crystal; space group; case; functional; result
hexagonal-diamond germanium; -; (10-10) slab, d_slab = 6.9 Å, hydrogen termination; GGA-PBEsol; ionisation energy 4.43 eV
Co3Ir; Pm-3m, cubic; -; PET-OMat-S (machine-learned potential); "isotropic shear modulus μ (Hill approximation) 103.7 GPa; isotropic Young's modulus in the Voigt–Reuss–Hill (VRH) scheme 238.4 GPa; ΔE_mix vs. Fm-3m Ir and Fm-3m Co 36.74 meV atom⁻¹; ν_VRH 0.149; aggregate compressional wave velocity V_P 4.410 km/s; v_t (polycrystal) 2.831 km/s"
Pt2Y; Fd-3m, cubic; neutral interstitial N atom, periodic cell with 24 atoms; DFT-LDA; displacement d_max of the most displaced host atom 0.421 Å
InGaSe2; P-3m1, trigonal; -; PET-OMat-S+D3(BJ) (machine-learned potential); B_0 30 GPa